First-principles data

4H-silicon carbide, Cr substitutional on Si (Cr_Si), 4H phase, net charge +1, total spin 1/2, h site of the Si sublattice, approximate point group C1 by DD-PBE0 on HSE06 geometries → total spin population on the C atoms -0.22 electrons, total spin population on the Cr atoms 1.16 electrons, total spin population on the Si atoms 0.06 electrons
alpha-quartz SiO2 (P3221), C on O's site next to Ga on Si's site, charge 0, spin 1/2, about C1 symmetry by PBEsol on HSE06 geometries → total spin population on the C atoms 0.71 electrons, total spin population on the Ga atoms 0.01 electrons, total spin population on the O atoms 0.23 electrons, total spin population on the Si atoms 0.05 electrons
diamond cubic Si (Fd-3m), S on Si's site next to interstitial C, charge +1, spin 1/2, about Cs symmetry by PBEsol on HSE06 geometries (remark: another electronic state than HSE06's) → total spin population on the C atoms 0.10 electrons, total spin population on the S atoms 0.01 electrons, total spin population on the Si atoms 0.90 electrons